Relaxed structures from a DFT study of these cases:
- O on N's site with added H near the interface of Al2O3 on GaN(0001)
- O on N's site near the interface of Al2O3 on GaN(0001)

They can include metastable forms and reference structures, such as a clean host or a free molecule. Learned potentials proposed many of the starting structures, and made any amorphous part.

A periodic cell (Al52Ga75H5N74O80), relaxed in r2SCAN:
286
Lattice="11.4785 0 0 -0.4415 11.47 0 -0.3313 -0.3754 23.6772" pbc="T T T"
N 7.853 5.499 0.029
N 0.791 10.092 0.034
N 8.731 2.46 0.106
N 2.523 4.007 0.057
N 10.946 4.786 0.106
N 6.957 8.559 0.147
N 6.534 0.175 0.229
N 0.331 1.689 0.173
N 4.747 6.268 0.166
N 1.679 7.066 0.242
N 3.902 9.367 0.181
N 10.036 7.84 0.291
N 9.148 10.899 0.278
Ga 5.154 1.486 0.664
Ga 2.153 2.196 0.679
Ga 7.348 3.741 0.669
Ga 4.309 4.467 0.732
Ga 2.542 10.63 0.733
Ga 8.292 0.736 0.849
Ga 10.469 3.009 0.752
Ga 1.219 5.242 0.777
Ga 9.568 6.006 0.784
Ga 6.554 6.754 0.767
Ga 3.477 7.575 0.807
Ga 0.336 8.36 0.822
Ga 5.664 9.831 0.822
Ga 10.96 11.341 0.788
Ga 8.676 9.094 0.879
N 5.179 1.441 2.658
N 2.104 2.193 2.651
N 10.491 2.964 2.702
N 7.389 3.73 2.67
N 4.307 4.488 2.692
N 1.219 5.258 2.723
N 9.597 6.016 2.732
N 6.526 6.79 2.726
N 3.432 7.563 2.744
N 2.535 10.622 2.696
N 10.943 11.376 2.73
N 8.278 0.691 2.776
N 0.343 8.332 2.757
N 8.71 9.096 2.802
N 5.643 9.855 2.759
Ga 3.425 0.934 3.333
Ga 0.346 1.697 3.346
Ga 5.634 3.214 3.326
Ga 2.55 3.965 3.322
Ga 10.921 4.745 3.349
Ga 4.759 6.269 3.338
Ga 6.499 0.184 3.366
Ga 8.717 2.483 3.364
Ga 7.831 5.499 3.357
Ga 1.664 7.042 3.365
Ga 10.042 7.802 3.368
Ga 6.948 8.569 3.407
Ga 3.863 9.36 3.358
Ga 0.789 10.117 3.382
Ga 9.171 10.885 3.397
N 6.508 0.175 5.319
N 3.417 0.925 5.296
N 0.337 1.688 5.308
N 8.724 2.462 5.323
N 5.636 3.22 5.289
N 2.549 3.956 5.271
N 10.904 4.735 5.293
N 7.835 5.514 5.313
N 4.755 6.28 5.292
N 1.651 7.032 5.314
N 10.037 7.801 5.316
N 3.859 9.356 5.31
N 0.777 10.111 5.323
N 9.175 10.874 5.348
N 6.954 8.584 5.353
Ga 5.177 1.444 5.943
Ga 4.306 4.495 5.914
Ga 1.203 5.211 5.877
Ga 3.433 7.561 5.904
Ga 0.317 8.327 5.927
Ga 11.382 -0.09 5.989
Ga 8.277 0.675 5.964
Ga 2.097 2.191 5.96
Ga 10.493 2.956 5.965
Ga 7.396 3.734 5.952
Ga 9.6 6.021 5.957
Ga 6.517 6.79 5.956
Ga 8.734 9.084 5.981
Ga 5.622 9.865 5.966
Ga 2.534 10.62 5.969
N 1.184 5.167 7.8
N -0.08 -0.114 7.95
N 8.279 0.661 7.921
N 5.163 1.45 7.892
N 2.089 2.185 7.926
N 10.5 2.939 7.928
N 7.401 3.74 7.907
N 4.301 4.516 7.865
N 9.6 6.022 7.916
N 6.52 6.811 7.907
N 3.415 7.564 7.855
N 0.318 8.316 7.87
N 8.757 9.079 7.938
N 5.612 9.873 7.919
N 2.52 10.612 7.926
Ga 1.633 6.981 8.303
Ga 8.725 2.448 8.541
Ga 5.618 3.235 8.504
Ga 2.549 3.978 8.505
Ga 10.905 4.739 8.549
Ga 4.741 6.306 8.501
Ga 6.967 8.613 8.529
Ga 3.84 9.339 8.545
Ga 6.495 0.202 8.559
Ga 3.413 0.92 8.572
Ga 0.334 1.659 8.611
Ga 7.833 5.531 8.562
Ga 10.076 7.785 8.6
Ga 0.78 10.051 8.612
Ga 9.185 10.873 8.585
H 1.424 6.682 9.807
N 5.613 3.269 10.438
N 4.73 6.359 10.438
N 6.467 0.272 10.511
N 3.385 0.934 10.53
N 8.738 2.466 10.479
N 2.583 4.024 10.479
N 10.887 4.77 10.533
N 7.801 5.55 10.531
N 6.981 8.675 10.465
N 3.827 9.367 10.495
N 9.211 10.891 10.535
N 0.331 1.636 10.605
N 10.114 7.761 10.572
N 0.802 9.981 10.594
Ga 7.385 3.728 11.047
Ga 1.224 5.255 11.038
Ga 10.477 2.945 11.144
Ga 4.364 4.577 11.074
Ga 6.501 6.886 11.109
Ga 8.77 9.117 11.123
Ga 5.626 9.944 11.075
Ga 8.273 0.682 11.186
Ga 5.118 1.541 11.182
Ga 2.102 2.231 11.162
Ga 3.53 7.639 11.245
Ga 2.527 10.625 11.218
Ga 9.534 6.028 11.286
Ga -0.516 11.277 11.31
Ga 0.298 8.302 11.461
O 1.775 7.04 11.719
H 8.295 0.625 12.719
O 1.027 4.892 12.838
O 7.31 3.362 12.867
O 4.808 4.823 12.91
O 6.641 7.404 12.873
O 5.365 10.075 12.89
O 4.701 2.007 12.964
O 1.84 2.365 13
O 4.065 7.6 12.978
O 9.055 9.012 12.952
O 10.39 2.965 13.086
O 9.073 6.144 13.148
O -0.24 10.714 13.106
O 2.562 10.803 13.095
O 0.064 7.886 13.305
Al 8.19 7.683 13.71
Al 5.621 3.343 13.756
Al 0.536 3.484 13.789
Al 0.912 6.382 13.791
Al 5.396 8.478 13.849
Al 8.723 2.924 13.902
Al 4.12 6.121 13.936
Al 4.158 10.942 13.974
Al 10.548 9.233 14.147
Al 1.143 11.12 14.337
Al 2.956 2.362 14.406
O 2.475 6.214 14.68
O 8.675 1.351 14.767
O -0.226 5.328 14.86
Al 9.419 5.762 14.929
O 6.979 8.649 14.893
O 5.57 0.537 15.001
O 4.164 3.6 14.984
O 4.335 9.483 15.006
O 9.574 7.669 15.14
O 3.116 0.711 15.173
O 0.457 0.79 15.202
O 6.697 3.01 15.218
O 8.996 4.06 15.174
O 5.099 6.84 15.173
O 1.46 3.112 15.301
O 0.703 9.614 15.263
O 9.447 10.3 15.262
Al 10.183 0.557 15.39
Al 7.054 1.208 15.605
O 7.57 5.985 15.715
Al 7.97 9.675 15.975
Al 6.519 7.344 16.184
Al 7.476 4.264 16.286
Al 2.518 6.562 16.419
Al 4.531 0.88 16.502
Al 0.696 2.061 16.626
Al -0.048 5.229 16.642
O 7.247 11.122 16.578
Al 4.33 3.988 16.711
Al 4.131 9.223 16.688
O 10.369 1.599 16.802
O 0.81 6.752 16.822
O 2.693 8.256 16.816
Al 0.963 8.901 16.868
O 9.802 5.866 16.99
Al 9.572 7.634 17.058
O 7.949 8.326 17.141
O 6.171 1.491 17.216
O 3.818 2.389 17.275
O 5.914 4.535 17.361
O 3.193 5.239 17.378
O 5.365 8.117 17.396
O 10.728 8.911 17.444
O 0.19 3.707 17.486
O 4.015 10.809 17.487
O 8.515 3.863 17.767
Al 9.513 2.474 18.027
Al 7.131 0.388 18.093
O 1.537 1.427 18.123
O 1.538 9.808 18.448
Al 9.071 5.382 18.711
O 8.503 1.192 18.751
Al 3.298 2.324 18.964
O 9.669 7.223 19.038
Al 5.069 7.696 19.086
Al 10.287 9.351 19.113
Al 1.555 -0.036 19.159
Al 5.887 4.643 19.186
O 5.921 10.813 19.277
O -0.617 11.063 19.276
Al 0.335 3.507 19.352
O 2.166 3.694 19.381
Al 2.917 5.349 19.361
O 4.638 6.021 19.398
O 1.646 6.655 19.446
O 3.746 8.832 19.45
O 8.699 10.152 19.384
Al 4.108 10.669 19.384
O 10.571 2.244 19.452
O 10.705 4.975 19.475
O 3.394 0.602 19.599
Al 9.884 0.536 19.681
O 4.822 3.265 19.665
O 7.528 5.215 19.703
Al 1.935 8.46 19.653
Al -0.216 6.69 19.845
Al 7.128 9.691 19.866
O 6.503 8.103 19.953
O 0.099 8.522 20.093
O 1.581 -0.29 21.121
O 6.731 2.08 21.334
O 0.534 3.625 21.297
O 3.036 5.165 21.299
O 3.981 10.633 21.336
O 9.342 0.657 21.41
O 3.406 2.289 21.543
Al 5.239 2.939 21.54
O 5.796 4.776 21.526
O 2.034 8.646 21.475
O 8.953 3.862 21.572
Al 7.593 5.138 21.643
O 10.782 6.333 21.577
O 7.241 9.771 21.64
Al 3.155 0.462 21.668
O 8.016 6.925 21.73
O 4.827 7.645 21.738
Al 2.235 3.653 21.835
O 10.022 9.277 21.752
Al 0.472 9.596 21.765
Al 8.341 2.143 21.899
Al 10.604 4.522 21.894
Al 6.63 8.079 21.889
Al 4.474 5.901 21.985
Al 3.661 9.007 22.003
Al 9.619 7.541 22.143
Al 8.764 10.496 22.135
H -0.025 1.291 22.829
H 6.239 -0.231 22.885
H 1.347 6.721 22.899
N 3.087 0.513 23.641
N 5.259 2.864 23.639

A periodic cell (Al52Ga75H5N74O80, charge +2), relaxed in r2SCAN:
286
Lattice="11.4785 0 0 -0.4415 11.47 0 -0.3313 -0.3754 23.6772" pbc="T T T"
N 7.858 5.497 0.042
N 0.796 10.087 0.05
N 8.738 2.458 0.113
N 2.522 4.005 0.075
N 10.95 4.785 0.128
N 6.537 0.171 0.238
N 0.335 1.686 0.198
N 4.746 6.264 0.178
N 6.961 8.554 0.158
N 3.901 9.363 0.198
N 1.681 7.063 0.262
N 10.043 7.832 0.302
N 9.156 10.891 0.291
Ga 5.159 1.484 0.664
Ga 2.157 2.196 0.693
Ga 7.352 3.738 0.667
Ga 4.309 4.465 0.742
Ga 2.544 10.627 0.745
Ga 8.299 0.733 0.846
Ga 10.472 3.008 0.763
Ga 1.222 5.24 0.793
Ga 9.572 6.002 0.799
Ga 6.555 6.749 0.767
Ga 3.479 7.571 0.818
Ga 0.339 8.357 0.835
Ga 5.668 9.826 0.823
Ga 10.966 11.336 0.798
Ga 8.682 9.086 0.882
N 5.185 1.44 2.669
N 2.111 2.201 2.678
N 10.501 2.97 2.722
N 7.397 3.727 2.675
N 4.306 4.487 2.713
N 1.225 5.262 2.745
N 6.531 6.784 2.734
N 2.542 10.621 2.73
N 8.288 0.691 2.779
N 9.612 6.013 2.756
N 3.436 7.561 2.768
N 0.354 8.332 2.782
N 8.723 9.09 2.811
N 5.648 9.852 2.771
N 10.955 11.371 2.751
Ga 3.434 0.943 3.327
Ga 0.35 1.698 3.348
Ga 5.643 3.216 3.317
Ga 2.548 3.978 3.345
Ga 4.767 6.266 3.342
Ga 6.511 0.185 3.354
Ga 8.726 2.483 3.36
Ga 10.938 4.746 3.375
Ga 7.84 5.495 3.35
Ga 1.669 7.039 3.382
Ga 10.053 7.799 3.379
Ga 6.96 8.562 3.394
Ga 3.875 9.352 3.358
Ga 0.792 10.111 3.398
Ga 9.176 10.882 3.389
N 6.521 0.177 5.314
N 3.426 0.938 5.324
N 0.343 1.688 5.317
N 8.739 2.464 5.326
N 5.647 3.222 5.288
N 2.54 3.982 5.318
N 10.939 4.742 5.342
N 7.849 5.511 5.311
N 4.764 6.281 5.309
N 1.661 7.035 5.35
N 10.062 7.802 5.341
N 6.971 8.578 5.346
N 3.871 9.348 5.349
N 9.185 10.874 5.347
N 0.795 10.105 5.382
Ga 5.205 1.451 5.926
Ga 7.411 3.733 5.941
Ga 4.319 4.489 5.908
Ga 6.536 6.786 5.94
Ga 3.436 7.54 5.918
Ga 5.658 9.867 5.937
Ga 2.561 10.631 5.885
Ga 11.379 -0.079 5.984
Ga 8.291 0.678 5.952
Ga 2.089 2.209 5.952
Ga 10.501 2.957 5.971
Ga 1.216 5.246 5.964
Ga 9.606 6.016 5.954
Ga 0.335 8.308 5.967
Ga 8.747 9.086 5.965
N -0.095 -0.095 7.948
N 8.283 0.662 7.913
N 5.193 1.454 7.88
N 2.068 2.226 7.923
N 10.514 2.942 7.94
N 7.42 3.733 7.899
N 4.314 4.49 7.862
N 9.6 6.008 7.913
N 6.54 6.804 7.895
N 3.424 7.521 7.894
N 0.33 8.287 7.947
N 8.772 9.082 7.925
N 5.655 9.871 7.893
N 1.202 5.257 7.969
N 2.515 10.607 8.024
Ga 8.734 2.442 8.542
Ga 5.655 3.239 8.501
Ga 2.569 3.997 8.531
Ga 4.787 6.255 8.48
Ga 1.665 7.039 8.479
Ga 6.998 8.598 8.515
Ga 3.97 9.239 8.503
Ga 6.513 0.197 8.558
Ga 3.452 1.1 8.564
Ga 0.331 1.666 8.636
Ga 10.882 4.734 8.575
Ga 7.841 5.516 8.558
Ga 10.04 7.76 8.587
Ga 0.668 10.046 8.618
Ga 9.169 10.876 8.582
H 2.691 10.673 9.034
N 5.625 3.244 10.426
N 4.766 6.308 10.405
N 6.978 8.659 10.446
N 3.833 9.366 10.445
N 6.478 0.243 10.499
N 3.393 0.915 10.513
N 8.738 2.442 10.481
N 2.6 3.983 10.492
N 7.806 5.525 10.522
N 10.069 7.735 10.541
N 9.213 10.876 10.527
N 0.342 1.624 10.627
N 10.865 4.744 10.552
O 1.689 7.015 10.557
N 0.797 9.993 10.576
Ga 1.194 5.143 11.015
Ga 7.389 3.707 11.056
Ga 4.381 4.541 11.084
Ga 6.514 6.86 11.083
Ga 3.559 7.601 11.101
Ga 8.758 9.106 11.106
Ga 5.635 9.927 11.076
Ga 8.274 0.662 11.19
Ga 5.148 1.513 11.178
Ga 2.116 2.203 11.204
Ga 10.465 2.913 11.161
Ga 9.518 6.01 11.301
Ga 0.267 8.278 11.309
Ga 2.525 10.603 11.252
Ga -0.528 11.271 11.322
H 8.292 0.577 12.72
O 1.121 5.052 12.83
O 6.564 7.403 12.835
O 4.763 1.936 12.942
O 7.313 3.348 12.868
O 4.791 4.781 12.908
O 3.845 7.507 12.89
O 9.076 8.948 12.922
O 5.279 10.013 12.87
O 1.842 2.467 13.022
O 10.401 3.016 13.082
O 9.029 6.132 13.141
O 0.252 7.831 13.139
O -0.25 10.686 13.095
O 2.534 10.815 13.088
Al 8.126 7.671 13.682
Al 5.609 3.298 13.756
Al 0.519 3.601 13.808
Al 5.284 8.415 13.832
Al 8.724 2.913 13.901
Al 4.047 6.06 13.922
Al 0.863 6.382 13.968
Al 4.132 10.944 13.978
Al 10.546 9.197 14.118
Al 1.121 11.104 14.335
Al 2.869 2.378 14.498
O 8.669 1.335 14.745
O -0.26 5.222 14.831
O 2.455 6.179 14.76
O 6.96 8.645 14.85
Al 9.354 5.747 14.933
O 5.566 0.493 15.015
O 4.134 3.59 14.983
O 4.247 9.451 14.984
O 5.083 6.885 15.054
O 9.655 7.642 15.095
O 3.095 0.702 15.166
O 0.44 0.758 15.208
O 6.673 2.986 15.219
O 8.976 4.037 15.181
O 0.69 9.569 15.223
O 9.434 10.265 15.221
O 1.395 3.117 15.333
Al 10.158 0.521 15.391
Al 7.05 1.187 15.606
O 7.532 5.968 15.642
Al 7.953 9.661 15.951
Al 6.501 7.338 16.137
Al 7.457 4.243 16.285
Al 4.533 0.854 16.514
Al 2.457 6.52 16.5
Al 0.647 2.014 16.649
O 7.265 11.116 16.576
Al 4.33 3.966 16.721
Al -0.123 5.137 16.651
Al 4.086 9.189 16.681
O 10.335 1.53 16.82
O 0.744 6.64 16.794
O 2.628 8.23 16.842
O 9.745 5.844 16.945
Al 0.957 8.996 16.884
Al 9.601 7.625 17.047
O 7.955 8.284 17.078
O 6.165 1.468 17.217
O 3.808 2.366 17.266
O 5.91 4.54 17.351
O 3.199 5.21 17.404
O 5.334 8.07 17.356
O 10.735 8.925 17.436
O 0.101 3.629 17.501
O 3.997 10.778 17.476
O 8.501 3.846 17.766
Al 9.519 2.466 18.039
Al 7.139 0.378 18.098
O 1.526 1.406 18.122
O 1.537 9.83 18.456
Al 9.053 5.374 18.706
O 8.493 1.192 18.77
Al 3.284 2.315 18.96
O 9.678 7.217 18.996
Al 5.069 7.686 19.072
Al 10.277 9.342 19.117
Al 1.543 -0.031 19.19
Al 5.881 4.642 19.188
O 5.91 10.804 19.271
O -0.626 11.051 19.3
Al 0.316 3.493 19.379
O 2.144 3.68 19.377
O 10.702 4.975 19.441
Al 2.919 5.329 19.383
O 4.637 6.016 19.408
O 1.651 6.647 19.428
O 3.742 8.822 19.433
O 8.685 10.137 19.372
Al 4.099 10.659 19.384
O 10.561 2.227 19.478
O 3.391 0.599 19.605
Al 9.871 0.525 19.693
O 4.805 3.269 19.658
O 7.522 5.211 19.704
Al 1.935 8.451 19.652
Al -0.215 6.679 19.831
O 6.496 8.102 19.945
Al 7.117 9.693 19.879
O 0.098 8.51 20.082
O 1.58 -0.291 21.138
O 6.727 2.083 21.345
O 0.526 3.631 21.31
O 3.032 5.155 21.307
O 3.975 10.623 21.34
O 9.333 0.643 21.422
Al 5.234 2.938 21.541
O 5.794 4.771 21.535
O 2.031 8.637 21.476
O 3.404 2.287 21.558
O 8.954 3.861 21.581
Al 7.593 5.133 21.644
O 10.775 6.321 21.566
O 7.243 9.762 21.649
Al 3.158 0.458 21.677
O 8.016 6.921 21.733
O 4.826 7.643 21.751
O 10.028 9.267 21.758
Al 0.473 9.589 21.772
Al 8.341 2.138 21.9
Al 2.23 3.647 21.852
Al 10.599 4.52 21.921
Al 6.628 8.072 21.891
Al 4.472 5.898 21.99
Al 3.657 9 22.014
Al 8.767 10.485 22.145
Al 9.622 7.53 22.151
H 6.242 -0.236 22.893
H -0.02 1.287 22.853
H 1.349 6.719 22.919
N 3.089 0.51 23.66
N 5.259 2.863 23.654

A periodic cell (Al52Ga75H5N74O80, charge +2), relaxed in r2SCAN:
286
Lattice="11.4785 0 0 -0.4415 11.47 0 -0.3313 -0.3754 23.6772" pbc="T T T"
N 7.859 5.499 0.04
N 0.795 10.089 0.042
N 8.738 2.461 0.113
N 2.524 4.007 0.076
N 10.952 4.788 0.132
N 6.539 0.173 0.234
N 0.336 1.689 0.192
N 4.748 6.266 0.175
N 6.962 8.556 0.155
N 3.903 9.365 0.193
N 1.684 7.063 0.257
N 10.044 7.834 0.297
N 9.156 10.893 0.288
Ga 5.16 1.486 0.664
Ga 2.158 2.197 0.693
Ga 7.353 3.74 0.669
Ga 4.311 4.466 0.744
Ga 2.545 10.629 0.741
Ga 8.3 0.735 0.847
Ga 10.473 3.009 0.766
Ga 1.225 5.242 0.798
Ga 9.573 6.006 0.801
Ga 6.557 6.751 0.768
Ga 3.481 7.574 0.818
Ga 0.342 8.358 0.83
Ga 5.669 9.829 0.823
Ga 10.967 11.339 0.794
Ga 8.684 9.088 0.882
N 5.187 1.442 2.663
N 2.113 2.202 2.671
N 10.503 2.971 2.723
N 7.397 3.728 2.676
N 4.308 4.487 2.714
N 1.229 5.262 2.748
N 6.533 6.785 2.734
N 2.542 10.622 2.714
N 10.955 11.375 2.743
N 8.29 0.693 2.779
N 9.613 6.015 2.757
N 3.438 7.561 2.764
N 0.356 8.329 2.773
N 8.726 9.091 2.81
N 5.651 9.854 2.768
Ga 3.434 0.938 3.329
Ga 0.355 1.698 3.348
Ga 5.643 3.213 3.321
Ga 2.551 3.973 3.348
Ga 4.768 6.267 3.343
Ga 6.51 0.188 3.353
Ga 8.728 2.485 3.361
Ga 10.941 4.747 3.375
Ga 7.841 5.495 3.352
Ga 1.672 7.041 3.382
Ga 10.058 7.801 3.379
Ga 6.961 8.565 3.392
Ga 3.872 9.358 3.36
Ga 0.796 10.113 3.39
Ga 9.18 10.885 3.388
N 6.523 0.182 5.314
N 3.426 0.934 5.3
N 0.35 1.689 5.317
N 8.743 2.466 5.327
N 5.648 3.217 5.294
N 2.544 3.975 5.321
N 10.942 4.742 5.341
N 7.852 5.51 5.314
N 4.767 6.279 5.31
N 10.065 7.802 5.343
N 6.975 8.579 5.347
N 3.873 9.352 5.333
N 0.784 10.102 5.347
N 9.186 10.876 5.347
N 1.665 7.035 5.351
Ga 8.293 0.68 5.947
Ga 5.188 1.443 5.933
Ga 7.41 3.731 5.942
Ga 4.321 4.488 5.91
Ga 6.538 6.786 5.936
Ga 3.443 7.552 5.909
Ga 5.654 9.87 5.92
Ga 2.543 10.632 5.948
Ga 11.389 -0.084 5.975
Ga 2.105 2.193 5.962
Ga 10.509 2.955 5.966
Ga 1.223 5.242 5.957
Ga 9.611 6.017 5.952
Ga 0.341 8.321 5.961
Ga 8.751 9.088 5.961
N -0.075 -0.099 7.945
N 8.297 0.664 7.914
N 5.175 1.439 7.893
N 2.099 2.189 7.938
N 10.522 2.945 7.94
N 7.418 3.731 7.904
N 4.319 4.499 7.867
N 9.608 6.014 7.915
N 6.544 6.806 7.897
N 3.438 7.558 7.896
N 8.774 9.081 7.927
N 5.666 9.881 7.895
N 2.54 10.618 7.92
N 1.217 5.244 7.968
N 0.352 8.307 7.951
Ga 1.677 7.033 8.435
Ga 3.915 9.364 8.398
Ga 6.519 0.208 8.533
Ga 8.742 2.445 8.531
Ga 5.641 3.221 8.492
Ga 2.583 3.963 8.523
Ga 7.846 5.516 8.549
Ga 4.781 6.277 8.469
Ga 6.993 8.601 8.494
Ga 3.427 0.925 8.572
Ga 0.348 1.665 8.619
Ga 10.892 4.737 8.565
Ga 10.064 7.774 8.574
Ga 0.78 10.093 8.588
Ga 9.194 10.875 8.566
H 2.64 9.084 10.016
N 5.636 3.234 10.425
N 4.781 6.292 10.402
N 6.975 8.65 10.443
N 3.569 9.269 10.417
N 6.472 0.251 10.493
N 3.397 0.934 10.542
N 8.745 2.445 10.479
N 2.603 3.989 10.491
N 10.865 4.745 10.55
N 7.813 5.525 10.52
N 10.077 7.733 10.537
N 9.206 10.876 10.52
N 0.343 1.626 10.625
O 1.685 7 10.573
N 0.792 10.006 10.579
Ga 7.394 3.708 11.05
Ga 1.191 5.142 11.01
Ga 4.389 4.523 11.073
Ga 6.516 6.84 11.087
Ga 8.786 9.098 11.094
Ga 5.821 9.979 11.145
Ga 8.296 0.682 11.179
Ga 5.139 1.525 11.186
Ga 2.112 2.223 11.199
Ga 10.474 2.918 11.153
Ga 3.553 7.495 11.156
Ga 9.524 6.009 11.298
Ga 0.269 8.284 11.311
Ga 2.465 10.709 11.29
Ga -0.54 11.276 11.31
H 8.251 0.54 12.708
O 1.124 5.054 12.83
O 6.547 7.409 12.83
O 5.174 9.961 12.818
O 7.325 3.342 12.865
O 4.815 4.773 12.893
O 3.824 7.445 12.931
O 9.055 8.946 12.917
O 4.768 1.937 12.961
O 1.851 2.475 13.024
O 10.409 3.017 13.079
O 9.019 6.133 13.137
O 0.243 7.832 13.142
O -0.272 10.684 13.089
O 2.5 10.82 13.121
Al 5.626 3.305 13.749
Al 8.111 7.667 13.684
Al 0.525 3.602 13.808
Al 5.244 8.37 13.843
Al 8.739 2.916 13.894
Al 4.036 5.984 13.969
Al 0.859 6.381 13.969
Al 4.092 10.951 14.003
Al 10.531 9.19 14.116
Al 1.088 11.102 14.334
Al 2.88 2.394 14.5
O 8.669 1.337 14.731
O -0.266 5.226 14.833
O 2.435 6.162 14.785
O 6.937 8.646 14.846
Al 9.348 5.75 14.931
O 5.585 0.466 15.009
O 4.123 3.657 14.974
O 4.236 9.441 14.981
O 5.076 6.86 15.066
O 9.645 7.647 15.09
O 3.122 0.716 15.168
O 0.432 0.763 15.205
O 6.658 2.987 15.224
O 8.971 4.037 15.179
O 0.674 9.572 15.224
O 9.421 10.264 15.212
O 1.398 3.116 15.335
Al 10.148 0.518 15.392
Al 7.055 1.187 15.602
O 7.526 5.969 15.624
Al 7.942 9.658 15.947
Al 6.496 7.332 16.142
Al 7.454 4.246 16.285
Al 4.543 0.856 16.516
Al 2.435 6.52 16.52
Al 0.643 2.015 16.647
O 7.279 11.122 16.576
Al 4.333 3.985 16.726
Al -0.139 5.137 16.656
Al 4.077 9.187 16.685
O 10.329 1.526 16.819
O 0.725 6.637 16.82
O 2.613 8.234 16.836
O 9.729 5.848 16.936
Al 0.947 9.01 16.888
Al 9.596 7.629 17.052
O 7.946 8.279 17.07
O 6.17 1.466 17.212
O 3.817 2.378 17.253
O 5.915 4.554 17.355
O 3.199 5.218 17.414
O 5.326 8.068 17.354
O 10.723 8.937 17.434
O 0.086 3.624 17.494
O 3.998 10.78 17.47
O 8.501 3.848 17.763
Al 9.526 2.474 18.038
Al 7.147 0.382 18.099
O 1.53 1.405 18.109
O 1.534 9.837 18.453
Al 9.05 5.378 18.705
O 8.495 1.204 18.772
Al 3.288 2.321 18.951
O 9.675 7.22 18.989
Al 5.067 7.69 19.074
Al 10.275 9.351 19.12
Al 1.544 -0.024 19.189
Al 5.883 4.649 19.198
O 5.911 10.809 19.266
O -0.627 11.057 19.3
Al 0.317 3.501 19.38
O 2.142 3.682 19.366
O 10.707 4.983 19.421
Al 2.921 5.331 19.389
O 4.638 6.021 19.411
O 1.656 6.651 19.43
O 3.74 8.828 19.422
O 8.681 10.144 19.364
Al 4.1 10.665 19.383
O 10.567 2.231 19.478
O 3.394 0.606 19.595
Al 1.935 8.455 19.65
Al 9.871 0.532 19.694
O 4.804 3.273 19.652
O 7.526 5.215 19.704
Al -0.214 6.683 19.824
O 6.498 8.107 19.94
Al 7.116 9.699 19.879
O 0.098 8.512 20.074
O 1.582 -0.285 21.131
O 6.729 2.089 21.339
O 0.528 3.643 21.306
O 3.035 5.154 21.306
O 3.975 10.626 21.332
O 9.332 0.646 21.421
Al 5.234 2.94 21.544
O 5.796 4.774 21.527
O 2.032 8.645 21.471
O 3.405 2.291 21.553
O 8.959 3.864 21.58
Al 7.595 5.136 21.648
O 10.771 6.322 21.557
O 7.242 9.766 21.647
Al 3.159 0.463 21.678
O 8.016 6.925 21.729
O 4.826 7.646 21.743
O 10.026 9.271 21.747
Al 0.474 9.596 21.771
Al 8.342 2.142 21.902
Al 2.231 3.649 21.857
Al 10.601 4.524 21.93
Al 6.628 8.075 21.891
Al 4.474 5.901 21.989
Al 3.657 9.005 22.013
Al 9.622 7.533 22.147
Al 8.766 10.489 22.146
H -0.02 1.292 22.848
H 6.245 -0.234 22.89
H 1.353 6.714 22.914
N 3.09 0.512 23.654
N 5.26 2.866 23.65
